Calculated properties

* LiFeF4 (#65): r2SCANh largest single-site spin moment (m_max) 4.191 Bohr magnetons
* Li3CeBi2 (#164): LDA largest single-site spin moment (m_max) 0.911 Bohr magnetons
* Sn2Mn2S3Te (#6): PBEsol largest single-site spin moment (m_max) 3.659 Bohr magnetons
* Sc2MnNbO7 (Cm): HLE17 largest single-site spin moment (m_max) 3.763 Bohr magnetons
* BaMnWO6 (#149), +2% uniaxial strain along [11-20], other dimensions held: LAK largest single-site spin moment (m_max) 2.910 Bohr magnetons
* LiFeBr4 (#82), on the lattice of LiFeCl4: HSE06 (remark: doubtful: it relaxed to a cell whose proportions differ from the given one's by over 8%) largest single-site spin moment (m_max) 4.003 Bohr magnetons
* Cu2MnSiS3Te (Cm): PBEsol (remark: not the ground state) largest single-site spin moment (m_max) 4.053 Bohr magnetons
* CoSnF6 (#148): SCAN+rVV10 largest single-site spin moment (m_max) 2.789 Bohr magnetons
* CrTiSi3C5 (#156), -0.5% biaxial strain in the (0001) plane: LDA largest single-site spin moment (m_max) 1.770 Bohr magnetons, strain energy per atom 0.801 meV atom⁻¹, average of the two in-plane principal stresses (tension taken as positive) -2.299 GPa
* MgMn5SSe5 (#8): HSE06 (remark: not the ground state) largest single-site spin moment (m_max) 4.663 Bohr magnetons
* MnAlF5 (#71), +2.4% biaxial strain in the (100) plane, other dimensions held: PBEsol largest single-site spin moment (m_max) 4.335 Bohr magnetons, strain energy per atom 10.62 meV atom⁻¹, average of the two in-plane principal stresses (tension taken as positive) 5.473 GPa [expt.: unstrained MnAlF5 (phase not stated): ordered moment = 4.05 μB (for Mn, 1.2 K)]
* BaMnSn (#129): LDA largest single-site spin moment (m_max) 3.784 Bohr magnetons
* CuCd2As2O8 (#2): mTASK largest single-site spin moment (m_max) 0.689 Bohr magnetons
* AgMn2GaTe4 (#121): r²SCAN (remark: not the ground state) largest single-site spin moment (m_max) 4.551 Bohr magnetons
* BaFeRuO6 (#149): LAK largest single-site spin moment (m_max) 2.787 Bohr magnetons, alloy formation enthalpy from the P-31m parent compounds BaRu2O6 and BaFe2O6 -28.93 meV atom⁻¹
* CuSiO3 (copper metasilicate) (#51), +1% biaxial strain in the (001) plane: PBEsol+SOC (remark: not the ground state) largest single-site spin moment (m_max) 0.635 Bohr magnetons, max. abs. orbital moment on a single atom 0.067 Bohr magnetons